Computed values

## tetragonal ordered Mg0.5Zn0.5O (P-4m2), biaxially strained by +2.4% in the (100) plane
PET-MAD-S 1.6+D3(BJ) (machine-learned potential) results
lowest optical phonon at the zone centre (negative if imaginary): 182.9 cm⁻¹

## In2AsSb (P3m1), at 4.5 GPa
AM05 results
lowest optical phonon at the zone centre (negative if imaginary): 20.22 cm⁻¹